First-principles data

| Compound | Case | Method | Remark | Result |
|---|---|---|---|---|
| zinc-blende GeSi | chemically ordered configuration | HSE06 | - | nearest-neighbor Si–Ge distance (4 Ge atoms) 2.40 Å; Si–Ge bond-stretching stiffness for each of the 4 Ge atoms closest to Si 7.7 eV/Å² |
| baddeleyite-type HfO$_{2}$ | point defect As$_{Hf}$, spin state with total moment 0 μB for defect charge -3 and 1 μB for defect charge -4 | r²SCAN | one charge is never the lowest (negative U); the same atoms are lower as another defect; a lower electronic state was found; it has rearranged away from the named sites; one vibration describes it poorly; one charge would lose its carrier to a band; from an extrapolated curve; such barriers missed their lab check, and real ones can be far lower | Marcus barrier height for electron trapping at the defect with charge -3 0.82 eV |
| pyrrole adsorbed on amorphous SiO2 with 4.1 Si-CH3 per nm² | intact molecule, surface coverage 0.69 nm^-2 | RPBE-D3//r²SCAN+rVV10 | not checked against measurements; one small patch, and a learned potential made the glass | adsorbate binding energy E$_{b}$ (more negative = stronger binding) -0.65 eV |
| GaAs | point defect Ag$_{Ga}$, charge state -2, free-carrier scattering neglected, defect concentration 1 × 10²⁰ cm⁻³ | HSE06 (partly with r²SCAN force constants) + T-matrix and Boltzmann transport | the same calculation in r2SCAN missed its lab check on dopants that give free carriers; the defect's scattering is probably a little low | lattice thermal conductivity suppression (1 − κ$_{L}$/κ$_{L}$,0) at room temperature 44 %; defect contribution to the thermal resistivity at room temperature 17 m K/kW |
| InP | point defect C$_{In}$, neutral charge state, spin S = 1/2, off-site relaxation of carbon, concentration 1x10^20 cm^-3 | r²SCAN + T-matrix and Boltzmann transport | this method missed its lab check; leaves out scattering by the defect's spin or reorientation | lattice thermal conductivity κ$_{L}$ at room temperature for a boundary mean free path of 20 nm 3.30 W/m-K; lattice thermal conductivity κ$_{L}$ at room temperature for a boundary mean free path of 100 nm 6.51 W/m-K; lattice thermal conductivity κ$_{L}$ at room temperature for a boundary mean free path of 1000 nm 12.3 W/m-K |
| amorphous In-Zn-O with In:Zn = 1:3 | Zn atom (bonded to 4 O; 2.95 Å from the defect) at an O vacancy (charge +2; the missing O was bonded to 3 In and 1 Zn; nearest metals In at 2.0 Å, In at 2.2 Å, In at 2.6 Å, Zn at 2.8 Å and Zn at 2.9 Å) | r²SCAN | such values missed their lab check; a learned potential made the glass; includes a lasting rearrangement of the glass | C_Q(⁶⁷Zn) 21.1 MHz; η$_{Q}$ 0.66 |
| amorphous In-Ga-Zn oxide (In:Ga:Zn = 1:1:4) | Zn atom (bonded to 5 O at 1.95 to 2.38 Å), defect-free, quenched sample 3 | r²SCAN | such values missed their lab check; a learned potential made the glass | C_Q(⁶⁷Zn) 22.3 MHz; η$_{Q}$ 0.71 |
| coherently strained Rh on Pd(111) | - | rev-vdW-DF2 | the same calculation in r2SCAN+rVV10 missed its lab check on wetting | energy per atom to add ML 1, referenced to strain-free bulk metal (negative if wetting) 0.48 eV; ΔE$_{f}$ (ML 2) per atom vs. unstrained bulk metal 0.01 eV; ΔE$_{f}$ (ML 3) per atom vs. unstrained bulk metal -0.03 eV; γ(1 ML/substrate) − γ(bare substrate), with μ$_{metal}$ = E$_{bulk}$ 1.15 J/m^2; binding energy per atom of the first monolayer relative to free atoms (positive = bound) 5.64 eV; energy of the substrate-capped first monolayer relative to the uncapped overlayer, per film atom -0.30 eV |